NbMo<sub>2</sub>CrN<sub>4</sub> in P3m1 (ordered P3m1 structure with 14% unlike-atom pairs) was studied in BEEF-vdW, where its average DOS within approximately ±0.4 eV of the Fermi level equals 0.591 states/eV per atom and its ΔE relative to the P3m1 ordered structure (9% unlike pairs) equals -3.158 meV/atom.

La<sub>5</sub>ZnPb<sub>3</sub> in P6<sub>3</sub>/mcm (under biaxial strain of +0.8% in the (0001) plane) was studied in r²SCAN+rVV10, where its average DOS within approximately ±0.4 eV of the Fermi level equals 1.015 states/eV per atom, its E<sub>strained</sub> − E<sub>unstrained</sub> equals 1.485 meV/atom and its direction-averaged in-plane stress σ<sub>ip</sub> (positive for tension) equals 0.919 GPa.

Within PBEsol, Hf<sub>3</sub>TiTa<sub>4</sub>Si<sub>4</sub> in Amm2 (-3% axial strain along [010] at fixed cross-section) is found to have an average DOS within approximately ±0.4 eV of the Fermi level of 0.486 states/eV per atom, an E<sub>strained</sub> − E<sub>unstrained</sub> of 19.68 meV/atom and a uniaxial stress (+ tensile, − compressive) of -12.63 GPa.

Within HSE03, Hf<sub>4</sub>GaO<sub>8</sub> in F-43m (under biaxial strain of -1.5% in the (001) plane) (remark: doubtful: the cells may be in different spin or electronic states, so their differences needn't come from the stated change) is found to have an average DOS within approximately ±0.4 eV of the Fermi level of 0.195 states/eV per atom, an E<sub>strained</sub> − E<sub>unstrained</sub> of 2.446 meV/atom and a direction-averaged in-plane stress σ<sub>ip</sub> (positive for tension) of -1.194 GPa.

In3S4 in Fd-3m (+1% uniaxial strain along [001]) was studied in LDA, where its average DOS within approximately ±0.4 eV of the Fermi level equals 0.332 states/eV per atom.

UCo<sub>2</sub>Ni<sub>2</sub>In in Imm2 was studied in LDA, where its average DOS within approximately ±0.4 eV of the Fermi level equals 1.238 states/eV per atom.

Ca<sub>2</sub>SiTe<sub>4</sub> in P2/m was studied in LDA, where its average DOS within approximately ±0.4 eV of the Fermi level equals 0.520 states/eV per atom.

Within HSE06+D3(BJ), NbW<sub>3</sub>SSe<sub>7</sub> in P3m1 (under an applied pressure of 1.5 GPa) is found to have an average DOS within approximately ±0.4 eV of the Fermi level of 0.173 states/eV per atom.

Within PBEsol, Ag<sub>3</sub>CrF<sub>7</sub> in Cm is found to have an average DOS within approximately ±0.4 eV of the Fermi level of 0.440 states/eV per atom, a spin polarization around the Fermi energy of 76.62 % and a highest spin magnetic moment among all atomic sites of 1.906 μ_B.

Within r2SCAN, Ag6BiSbTe4Se4 in P1 is found to have an average DOS within approximately ±0.4 eV of the Fermi level of 0.389 states/eV per atom.

TiW<sub>2</sub>Mo<sub>4</sub>Al in R3m (+2% axial strain in the [0001] direction) was studied in r2SCAN, where its average DOS within approximately ±0.4 eV of the Fermi level equals 0.816 states/eV per atom, its E<sub>strained</sub> − E<sub>unstrained</sub> equals 4.674 meV/atom and its uniaxial stress (+ tensile, − compressive) equals 4.900 GPa.

Sr<sub>2</sub>Bi<sub>2</sub>S<sub>7</sub> in Imma was studied in HSE06, where its average DOS within approximately ±0.4 eV of the Fermi level equals 0.199 states/eV per atom.

Within PBEsol, CrPd<sub>4</sub>Au<sub>3</sub> in I4/mmm (opposite spins on successive (110) layers) is found to have an average DOS within approximately ±0.4 eV of the Fermi level of 0.815 states/eV per atom, a highest spin magnetic moment among all atomic sites of 3.039 μ_B and a total energy with respect to the ferromagnetically initialized calculation of -19.22 meV per Cr atom.

Within r²SCAN+D3(BJ), TaSe2 in P-6m2 (+4.5% biaxial strain in the (0001) plane) is found to have an average DOS within approximately ±0.4 eV of the Fermi level of 0.703 states/eV per atom, an E<sub>strained</sub> − E<sub>unstrained</sub> of 56.42 meV/atom and a direction-averaged in-plane stress σ<sub>ip</sub> (positive for tension) of 8.513 GPa.

BaSe<sub>6</sub> in C2/c was studied in SOGGA, where its average DOS within approximately ±0.4 eV of the Fermi level equals 0.253 states/eV per atom.

Hf4CoNi3Ge4 in I-42m was studied in PBEsol, where its average DOS within approximately ±0.4 eV of the Fermi level equals 0.623 states/eV per atom.